Calculated properties

* Zn₂SnO₄ (P₄₁₂₂) containing 7.7×10²⁰ cm⁻³ substitutional W on Sn sites (6.25% site fraction), neutral dopants on a regular lattice, r2SCAN cell of the dopant-free crystal, SOC off: TASK on r2SCAN geometries (remark: not checked against measurements; dopant states pin the Fermi level, so the carrier count is an estimate) second-lowest majority-spin W d conduction-band level, mean energy above the VBM 4.00 eV, E_min − E_VBM of the second-lowest majority-spin W d level in the conduction band 3.94 eV, upper band edge of the 2nd-lowest W d level (majority spin) in the CB above the VB edge 4.02 eV, occupation of the second-lowest resonant W d level in the conduction band, spin-majority channel 0.0 %, fraction on the tungsten atom of the second-lowest majority-spin W d level in the conduction band 64 %